First-principles data

crystal & space group & case & theory & spacing of the Al-Al neighbours stretched most by the load at 12.5% strain in tension [Å] & spacing of the Al-Al neighbours stretched most by the load at 15% strain in tension [Å] \\
\hline
scandium trialuminide & Pm-3m, cubic & L12 structure, under a constant hydrostatic pressure of 8 GPa, in tension along [100], other stresses relaxed, stress and strain counted from the hydrostatic state & DFT (r2SCAN) & 2.973 & 3.004 \\